Simulation summary

At the r2SCAN level, Ca2LaNi3Pt6 (R-3m) shows a quadrupole coupling size (La) of 47.7 MHz and a highest NQR line (La) of 10.2 MHz.
At the r2SCAN level, lanthanum cobalt silicide (La2Co3Si) (R-3m) shows a quadrupole coupling size (Co) of 39.7 MHz, a highest NQR line (Co) of 8.25 MHz, a field gradient Vzz (Si) of -0.34 ×10²¹ V/m² and a field gradient's asymmetry (Si) of 0.57.
At the r2SCAN level, intermetallic HfPdCu2 (Pmmn) shows a quadrupole coupling size (Pd) of 175 MHz, a highest NQR line (Pd) of 48.8 MHz, a field gradient Vzz (Cu) of 1.47 ×10²¹ V/m², a field gradient's asymmetry (Cu) of 0.26, a quadrupole coupling size (Cu) of 7.83 MHz and a highest NQR line (Cu) of 3.96 MHz.
At the r²SCAN+rVV10 level, francium lanthanum silver sulfide (FrLa2AgS4) (Cmcm) shows a quadrupole coupling size (La) of 19.1 MHz and a highest NQR line (La) of 4.09 MHz.
According to r²SCAN+U+rVV10, AlCrCl6 (C2) has a quadrupole coupling size (Cr) of 0.893 MHz and a highest NQR line (Cr) of 0.447 MHz.
According to r2SCAN, magnesium ruthenium aluminum boride (Mg2Ru5AlB2) (P4/mbm) has a quadrupole coupling size (Al) of 0.869 MHz, a highest NQR line (Al) of 0.261 MHz, a field gradient Vzz (B) of 0.29 ×10²¹ V/m², a field gradient's asymmetry (B) of 0.79, a quadrupole coupling size (B) of 0.288 MHz and a highest NQR line (B) of 0.158 MHz.
At the r2SCAN level, zirconium nickel germanide (Zr4NiGe) (I422) shows a quadrupole coupling size (Ni) of 7.17 MHz, a highest NQR line (Ni) of 3.58 MHz, a field gradient Vzz (Ge) of 9.50 ×10²¹ V/m², a field gradient's asymmetry (Ge) of 0.00, a quadrupole coupling size (Ge) of 45.0 MHz and a highest NQR line (Ge) of 7.50 MHz.
At the r2SCAN level, CaRh6GeAs3 (P-6m2) shows a quadrupole coupling size (Ge) of 5.81 MHz, a highest NQR line (Ge) of 0.968 MHz, a field gradient Vzz (As) of -5.50 ×10²¹ V/m², a field gradient's asymmetry (As) of 0.84, a quadrupole coupling size (As) of 41.4 MHz and a highest NQR line (As) of 23.0 MHz.